| Compound | Space group | Case | Theory | Remark | Result |
|---|---|---|---|---|---|
| ScAlN2 | P4/mmm | (110) surface, 17.2 Å film | PBE | doubtful: it includes the strain energy of another functional's geometry | E_surf 0.89 J/m² |
| CSi3 | P3m1 | - | MACE-MPA-0 (machine-learned potential) | - | volume per atom 14.6 A^3/atom |
| Hf3ZrC4 | Pmmm | neutral Hf vacancy (site 1 of 2), 32-atom cell, from the pure elements | r²SCAN+rVV10 | - | formation energy E_f 9.73 eV |
| Ru | Fm-3m | neutral Ru interstitial, 36-atom cell | r2SCAN | - | DOS within ~0.4 eV of EF 0.948 states/eV per atom |
| Sn3GeTe3Se | R3m | - | PET-OMat-S (machine-learned potential) | - | θD from elastic constants 168.3 K |
| ScGe2SbS5 | P3m1 | sheet, 1 layer | HSE06 | doubtful | electron affinity (EA) 5.63 eV |
| zincblende AlN | - | (110)-oriented surface, 4.6 Å film | r2SCAN | doubtful: it includes the strain energy of another functional's geometry | E_surf 2.62 J/m² |
| ZnSnO3 | C2/m | - | PBE | - | me* 0.25 m0 |